Calculated properties

Calculations on interstitial Fe at a vacancy Frank partial dislocation in Si [Fd-3m] (Burgers vector 1/3⟨111⟩, line along ⟨110⟩, fault plane (111), core structure: 5/7 ring, with every atom fourfold, one defect per 15.4 Å of line) with dielectric-dependent r²SCAN hybrid on r²SCAN geometries (remark: the same calculation in r2SCAN missed its lab check) yield a dislocation binding energy of the defect with charge +1, positive if attractive of 0.45 eV.